Crystal	Symmetry	Theory	Longitudinal sound velocity v<sub>l</sub> (polycrystalline) [km/s]	Isotropic aggregate V<sub>S</sub> [km/s]	θ<sub>D</sub>^el [K]
intermetallic Ru<sub>2</sub>Ni<sub>2</sub>Co	Immm, no. 71	GGA-PBEsol	6.490	3.527	518.0